DFT results

amorphous InGaZnO4 with 6.9 OH per nm², N atom (in C6H17N2OZr; bonded to 2 C and Zr) of the adsorbed product of the step O-Zr(NEtMe)3* + H2O → O-Zr(NEtMe)2(OH)* + HNEtMe (earlier: Zr(NEtMe)4 binds at O-H and loses NEtMe as HNEtMe), coverage 0.86 per nm² by r²SCAN+rVV10 (remark: one small patch, and a learned potential made the glass; the surface is metastable, as it has a lower form; the product may have lower forms) -> bond length N-C 1.45 Å, bond length N-Zr 2.04 Å, height above the adsorbate-free surface's top heavy atom 1.4 Å
ferroelectric orthorhombic HfO2, interstitial H next to interstitial H, charge +1, spin 1/2, about C1 symmetry, nucleus: O with 4 Hf at 2.12 to 2.21 Å, 2.55 Å from the atom with the most spin by hybrid DFT (HSE06) (remark: this charge is never the stable one; the electron may be partly the host's own) -> principal ¹⁷O hyperfine value (smallest in size) -11.0 MHz, principal ¹⁷O hyperfine value (middle in size) -11.0 MHz, principal ¹⁷O hyperfine value (largest in size) -23.4 MHz, core-polarization part of the isotropic ¹⁷O hyperfine coupling 2.53 MHz